| Crystal | Case | Theory | Remark | Result |
|---|---|---|---|---|
| Cl loss from adsorbed SiCl3N(C(CH3)(NCH(CH3)2))(CH(CH3)2) to give SiCl2N(C(CH3)(NCH(CH3)2))(CH(CH3)2)* and Cl* on the Si termination of CoSi2(111) | - | harmonic transition-state theory on r2SCAN+rVV10//rev-vdW-DF2 | the same calculation in rev-vdW-DF2 missed its lab check on barriers | log10 k_b (s⁻¹ per site, unit coverages) at 300 °C -11.6; log10 of the reaction probability per incident gas molecule at 300 °C -12.1 |
| cleavage of hydrogen from surface-bound CH3C(CH2)CH2, with CH3C(CH)CH2 and H both staying adsorbed, on Al3Ta(110) terminated by aluminum | - | harmonic transition-state theory on rev-vdW-DF2 | this method missed its lab check on barriers; a lower minimum than the products' lies just after the saddle | log10 k_b (s⁻¹ per site, unit coverages) at 300 °C 11.5 |
| dissociation of adsorbed cyclo[CH2CH2CH2CH2CH2CH2] into cyclo[CH2CH2CH2CH2CH2CH]* and H* on Rh(211) | - | harmonic transition-state theory on RPBE//rev-vdW-DF2 | - | log10 k_b (s⁻¹ per site, unit coverages) at 300 °C 7.8; log10 of the reaction probability per incident gas molecule at 300 °C -9.5 |
| the reaction SiBr2* → SiBr* + Br* on Si/Ti-terminated C54-TiSi2(131) (axes a < b < c) | - | harmonic transition-state theory on rev-vdW-DF2 | this method missed its lab check on barriers; a lower minimum than the products' lies just after the saddle; no saddle, as the path falls straight to the products; a reactant or product has no intact minimum | log10 k_b (s⁻¹ per site, unit coverages) at 300 °C 13.1 |
| the reaction Al(N(CH3)2)2* + RuCl4* → Al(N(CH3)2)2Cl* + RuCl3* on Al-terminated RuAl(100) | - | harmonic transition-state theory on RPBE//rev-vdW-DF2 | a bond is so stretched that an adsorbate may be little more than its pieces; close to its periodic image, so may depend on the cell's size | log10 k_b (s⁻¹ per site, unit coverages) at 300 °C 1.9 |
| the reaction NiCl2* + SiH3* → NiCl* + SiH3Cl* on Ni/Si-terminated NiSi(111) | - | harmonic transition-state theory on optB88-vdW//rev-vdW-DF2 | the same calculation in rev-vdW-DF2 missed its lab check on barriers; further bonds break past the saddle | log10 k_b (s⁻¹ per site, unit coverages) at 300 °C 12.8 |
| formation of Al(CH3)2* and CH3CH(CH3)O* from Al(CH3CH(CH3)O)(CH3)2* on the Al3Ti(110) surface terminated by aluminum | - | harmonic transition-state theory on rev-vdW-DF2 | this method missed its lab check on barriers; only an estimate, as no saddle converged; a reactant or product has no intact minimum | log10 k_b (s⁻¹ per site, unit coverages) at 300 °C 10.5 |
| reaction Al(hfac)(CH3)* → Al(CH3)* + hfac* on Al-terminated θ-CuAl2(001) | hfac: hexafluoroacetylacetonate | harmonic transition-state theory on optB88-vdW//rev-vdW-DF2 | the same calculation in rev-vdW-DF2 missed its lab check on barriers; the surface itself rearranges; the saddle has no imaginary mode on a rigid slab; the barrier may be too low, as DFT didn't follow the whole path | log10 k_b (s⁻¹ per site, unit coverages) at 300 °C 2.7 |
| surface step Ru(C2H5)Cl(CO)3* + H* → RuCl(CO)3* + C2H6* on the (0001) face of ruthenium | - | harmonic transition-state theory on rev-vdW-DF2 | this method missed its lab check on barriers | log10 k_b (s⁻¹ per site, unit coverages) at 300 °C -1.4 |
| bond scission in SiBr2I2* yielding SiBrI2* + Br* on hexagonal MoSi2(10-11) terminated by Si atoms | - | harmonic transition-state theory on RPBE//rev-vdW-DF2 | the surface itself rearranges | log10 k_b (s⁻¹ per site, unit coverages) at 300 °C 0.6; log10 of the reaction probability per incident gas molecule at 300 °C -14.6 |
| elementary step SiCl2F2* → SiCl2F* + F* on the Si-terminated (011) surface of PtSi (axes b < a < c) | - | harmonic transition-state theory on RPBE//rev-vdW-DF2 | - | log10 k_b (s⁻¹ per site, unit coverages) at 300 °C -6.0; log10 of the reaction probability per incident gas molecule at 300 °C -14.6 |
| surface reaction Al(CH3)3* + RhCl3* ⟶ Al(CH3)3Cl* + RhCl2* on the Al/Rh-terminated RhAl(110) slab | - | harmonic transition-state theory on optB88-vdW//rev-vdW-DF2 | the same calculation in rev-vdW-DF2 missed its lab check on barriers; a pose with a barely broken bond is lower; close to its periodic image, so may depend on the cell's size; further bonds break past the saddle | log10 k_b (s⁻¹ per site, unit coverages) at 300 °C 6.6 |
| elementary step MoO(OH)Br2* + * → MoOBr2* + OH* on Mo(321) | - | harmonic transition-state theory on optB88-vdW//rev-vdW-DF2 | the same calculation in rev-vdW-DF2 missed its lab check on barriers; a pose with a barely broken bond is lower; further bonds break past the saddle | log10 k_b (s⁻¹ per site, unit coverages) at 300 °C 5.9 |
| bond scission in adsorbed AlH(N(CH3)3) yielding the adsorbates AlH and N(CH3)3 on the Ir(111) facet | - | harmonic transition-state theory on RPBE//rev-vdW-DF2 | the barrier may be far too high, as the path may not begin at the reactant's lowest pose | log10 k_b (s⁻¹ per site, unit coverages) at 300 °C 11.7 |
| surface reaction AlClI_ads → AlCl_ads + I_ads on CoAl(110), Al/Co termination | - | harmonic transition-state theory on r2SCAN+rVV10//rev-vdW-DF2 | the same calculation in rev-vdW-DF2 missed its lab check on barriers; the slab's lower magnetic state isn't used | log10 k_b (s⁻¹ per site, unit coverages) at 300 °C 9.2 |
| the reaction Nb(cyclo[CCHCHCHCH])(Cp)* → Nb(Cp)* + cyclo[CCHCHCHCH]* on Si-terminated NbSi2(10-12) | - | harmonic transition-state theory on RPBE//rev-vdW-DF2 | the surface itself rearranges; the barrier may be far too high, as the path may not begin at the reactant's lowest pose | log10 k_b (s⁻¹ per site, unit coverages) at 300 °C 1.0 |
| the reaction Ti(CH3)2* + H* → Ti(CH3)* + CH4* on Si-terminated TiSi(210) (axes b < c < a) | - | harmonic transition-state theory on rev-vdW-DF2 | this method missed its lab check on barriers; the saddle is only one stage's, and another may be higher; DFT didn't follow the whole path | log10 k_b (s⁻¹ per site, unit coverages) at 300 °C 10.0 |
| dissociation of adsorbed cyclo[CH2CH2CH2CH2CH2] into cyclo[CH2CH2CH2CH2CH]* and H* on Al/Ni-terminated NiAl(110) | - | harmonic transition-state theory on RPBE//rev-vdW-DF2 | - | log10 k_b (s⁻¹ per site, unit coverages) at 300 °C 8.0; log10 of the reaction probability per incident gas molecule at 300 °C -19.0 |
| the reaction CN* → C* + N* on Si/Ti-terminated Ti5Si3(0001) | - | harmonic transition-state theory on RPBE//rev-vdW-DF2 | the program warned about an electronic state; a lower minimum than the products' lies just after the saddle | log10 k_b (s⁻¹ per site, unit coverages) at 300 °C -9.8 |
| surface reaction SiH3SiH2(a) → SiH3(a) + SiH2(a) on (Sc,Si)-terminated ScSi(010) in the c < a < b axis convention | - | harmonic transition-state theory on RPBE//rev-vdW-DF2 | the program warned about an electronic state | log10 k_b (s⁻¹ per site, unit coverages) at 300 °C 3.9 |
| reaction Co(tmeda)Cl* → CoCl* + tmeda* on Co/Si-terminated CoSi(100) precovered with 15.4 Si per nm² | 1.56 nm² cell, tmeda: tetramethylethylenediamine | harmonic transition-state theory on RPBE//rev-vdW-DF2 | the surface itself rearranges; the layer rearranges into a higher form than its reference, and a lower one may exist; an adsorbed state may be short-lived; the saddle has no imaginary mode on a rigid slab; the layer is metastable; a lower path, on which other bonds change too, may exist; DFT didn't follow the whole path; the saddle is mainly another motion than the bond's breaking | log10 k_b (s⁻¹ per site, unit coverages) at 300 °C 11.1 |
| SiI* + H* → HI* + Si* on the Ni-terminated δ-Ni2Si(100) surface (b < a < c) | - | harmonic transition-state theory on r2SCAN+rVV10//rev-vdW-DF2 | the same calculation in rev-vdW-DF2 missed its lab check on barriers; the surface itself rearranges; a lower path, on which other bonds change too, may exist | log10 k_b (s⁻¹ per site, unit coverages) at 300 °C 9.9 |
| splitting of surface-bound SiH3N(C(CH3)(NCH3))(CH3) into surface-bound SiH2N(C(CH3)(NCH3))(CH3) and one hydrogen adatom on the (0001) face of cobalt | - | harmonic transition-state theory on rev-vdW-DF2 | this method missed its lab check on barriers; it probably has a faster way to split; only an estimate, as no saddle converged; a reactant or product has no intact minimum | log10 k_b (s⁻¹ per site, unit coverages) at 300 °C -8.2 |
| the reaction CH3CH(CH3)CH3* → CH3CH(CH2)CH3* + H* on Al-terminated γ-TiAl(110) | - | harmonic transition-state theory on rev-vdW-DF2 | this method missed its lab check on barriers; a lower minimum than the products' lies just after the saddle | log10 k_b (s⁻¹ per site, unit coverages) at 300 °C 1.7 |